{"compound": "cleavage by aqueous HF of the Si–N bond of Si(NH2)2-NH in cyclic Si(NH2)2NH(SiH2NH)3, a cluster model for silicon nitride", "system": "explicit solvation by 3 further H2O, 1 mol dm⁻³ etchant, by an associative mechanism", "method": "PBE0-D3(BJ)/SMD//B3LYP-D4", "remark": "this method missed its lab check; probably overstates the barrier, as another protonated group would leave first; ωB97M-V's Si-N barriers are far below those from measured etch rates", "Δ‡G at 25 °C (greatest increase from the reactants or any preceding local minimum) [kJ/mol]": 55.4, "log10 of the reaction rate per bond in 1/s from the Eyring equation at 25 °C with 1 M etchant": 3.1}
{"compound": "non-crystalline Ta2O5", "system": "one He atom, at rest in the lowest-energy site of one cell, centered 2.55 Å from the nearest atom of the pristine glass, shortest contact He–O 2.59 Å", "method": "r²SCAN+rVV10", "remark": "a learned potential made the glass", "Bader effective charge of helium [e]": -0.02, "Δr_max of the host atoms [angstrom]": 0.06, "distortion energy of the glass matrix [eV]": 0.01}
{"compound": "a-In-Zn-O (cation ratio In:Zn = 2:1)", "system": "O atom (neighbours Zn at 1.88 Å (which has 4 O), In at 2.07 Å (5 O), In at 2.13 Å (5 O); 2.49 Å from the defect) at interstitial H (charge -1; as H on metal; nearest metals Zn at 1.6 Å, In at 2.1 Å, In at 3.1 Å, In at 3.6 Å and Zn at 3.6 Å)", "method": "LAK on r²SCAN geometries", "remark": "such values missed their lab check; a learned potential made the glass; usually not the lowest form at this charge", "C_Q(¹⁷O) [MHz]": 5.00, "quadrupolar asymmetry parameter ηQ": 0.45}
{"compound": "AbC AcB structure of the antiparallel (AP) bilayer with PtSe2 above HfS2", "system": "stacking written from the bottom layer up, anion sites capitalized, lattice mismatch fully accommodated by strain", "method": "rev-vdW-DF2 with spin-orbit coupling", "remark": "not checked against measurements", "zone-center VBM energy with the top-side vacuum level set to zero [eV]": -5.560, "VBM weight on layer 1 from the bottom [%]": 0.00, "VBM weight on layer 2 from the bottom [%]": 100, "conduction band edge at M with respect to the vacuum level above the slab [eV]": -5.311, "contribution of layer 1 from the bottom to the conduction band minimum [%]": 99, "contribution of layer 2 from the bottom to the conduction band minimum [%]": 1}
{"compound": "gas-phase dissociative electron attachment e⁻ + InMe(NHMe) → In(NHMe)⁻ + CH3", "method": "r²SCAN-D4//ωB97X-D3(BJ)", "remark": "not checked against measurements", "thermochemical threshold at 0 K [eV]": 0.53}
{"compound": "cyclo[CCCH2CHCHCCH2CH]* + * → cyclo[CCCH2CHCHCCHCH]* + H* over Rh(111)", "method": "r²SCAN+rVV10//rev-vdW-DF2", "remark": "not checked against measurements; the slab's lower magnetic state isn't used", "ΔE_rxn (species adsorbed separately) [eV]": -0.36}
{"compound": "gas-phase reaction In(OiPr)3 + H2S → In(OiPr)2(SH) + iPrOH", "method": "transition-state theory on ωB97M-V//PBE0-D3(BJ)", "remark": "not checked against measurements; the reactants first form a complex; the barrier from the reactants' complex may be much higher", "log10 of the rate per molecule in s⁻¹ at a co-reactant partial pressure of 100 Pa and 200 °C": 6.5, "log10 of the rate per molecule in s⁻¹ at a co-reactant partial pressure of 100 Pa and 300 °C": 5.8, "log10 of the rate per molecule in s⁻¹ at a co-reactant partial pressure of 100 Pa and 400 °C": 5.3}
{"compound": "amorphous SiO2 with 4.1 OH per 100 Å² of surface", "system": "reaction O-[C8H11O2Si]* + Ru(EtCp)2 → O-Ru(EtCp)* + [C8H11O2Si]EtCp (Ru(EtCp)2 = bis(ethylcyclopentadienyl)ruthenium) at a full inhibitor layer of trimethoxy(phenyl)silane (bound by SiPh(OMe)3 + H* → SiC8H11O2* + CH4O; 2.1 per nm²), less one molecule per cell,, in-plane cell area 1.45 nm²", "method": "rev-vdW-DF2//r²SCAN+rVV10", "remark": "not checked against measurements; one patch of a glass that a learned potential made; the reference layer relaxed to a lower form; the slab has a lower form", "reaction energy from the separated reactants to the adsorbed products [eV]": 2.94, "ΔE_rxn (separated reactants → separated products) [eV]": 3.55}
{"compound": "an isolated pair of neutral Fe and Br atoms", "system": "lowest electronic state found, relative to the separate atoms", "method": "scalar-relativistic PBE0", "remark": "not checked against measurements", "energy relative to the separated atoms at R = 1.2 Å [eV]": 41.44, "energy relative to the separated atoms at R = 1.3 Å [eV]": 25.43, "energy relative to the separated atoms at R = 1.4 Å [eV]": 15.11, "energy relative to the separated atoms at R = 1.5 Å [eV]": 8.348, "energy relative to the separated atoms at R = 1.6 Å [eV]": 3.914, "energy relative to the separated atoms at R = 1.8 Å [eV]": -0.801}
{"compound": "amorphous InGaZnO4 of low density (5.24 g/cm³)", "system": "O atom (bonded to 1 In and 2 Ga; 2.97 Å from the defect) at an O vacancy (charge 0; the missing O was bonded to 1 Ga and 2 Zn; nearest metals Ga at 1.6 Å, Zn at 1.7 Å, Zn at 2.1 Å, Zn at 2.9 Å and Ga at 3.0 Å)", "method": "LAK on r²SCAN geometries", "remark": "such values missed their lab check; a learned potential made the glass; includes a lasting rearrangement of the glass", "C_Q(¹⁷O) [MHz]": 5.40}
{"compound": "monoclinic (P21/c) Hf0.5Zr0.5O2 with Y on 6.25% of the cation sites and Ta on 6.25% of the cation sites", "system": "stress-free, one quasi-random Hf14Zr14Y2Ta2O64 cell", "method": "r²SCAN", "remark": "not checked against measurements", "shortest axis of the pseudocubic unit cell [angstrom]": 5.143, "pseudocubic lattice parameter bpc, with apc ≤ bpc ≤ cpc [angstrom]": 5.209, "longest edge of the pseudocubic cell [angstrom]": 5.321}
{"compound": "fluorinated (0001)-oriented alpha-phase Al2O3, fluorine areal density 15.3×10¹⁴ cm⁻²", "system": "reaction Al* + 3 F* + Hhfac(g) → Al vacancy + AlF2(hfac)(g) + HF(g) at a top Al atom (originally bonded to 3 O and 3 F), 1.37 nm² slab cell", "method": "rev-vdW-DF2//r²SCAN+rVV10", "remark": "r2SCAN+rVV10 missed its lab check on which materials etch", "net reaction energy per atom removed [eV]": 3.20}